Computed values

compound, symmetry, functional, result
YCo4B4, P4_2/n, r2SCAN, field gradient Vzz (B) 1.23 ×10²¹ V/m²; field gradient's asymmetry (B) 0.47; quadrupole coupling size (B) 1.20 MHz; highest NQR line (B) 0.623 MHz
Sr2PdZn6, P-3m1, r2SCAN, field gradient Vzz (Sr) 0.76 ×10²¹ V/m²; field gradient's asymmetry (Sr) 0.00; quadrupole coupling size (Sr) 5.64 MHz; highest NQR line (Sr) 0.940 MHz; field gradient Vzz (Zn) -2.73 ×10²¹ V/m²; field gradient's asymmetry (Zn) 0.69